## ThOHCl (R-3m), sheet, 2 layers
HISS results
electron affinity: 3.11 eV

## hexagonal Ga1 N1 Zr2 (No. 194), neutral native Ga interstitial, 32-atom cell, from the pure elements
GGA-PBEsol results
remark: doubtful
formation energy: -0.03 eV